Calculated properties

formula & method & remark & energy of a form that breaks surface bonds, relative to the lowest intact form [eV] \\
\hline
a 5-atom Ir cluster on α-cristobalite SiO2(101) with 4.9 Si-CH3 per nm² & r2SCAN+rVV10 & this method missed its lab check; reactions weren't searched for, so a lower one may exist & -2.09 \\
Ti_2 supported on non-terminated Si(100) with a p(2×2) buckled-dimer structure & r2SCAN+rVV10 & this method missed its lab check; reactions weren't searched for, so a lower one may exist & -0.78 \\
2-atom Ni cluster on TiN(111) capped by 1 ML O occupying the N sites of the following layer & r2SCAN+rVV10 & an idealized termination; this method missed its lab check; reactions weren't searched for, so a lower one may exist & -0.18 \\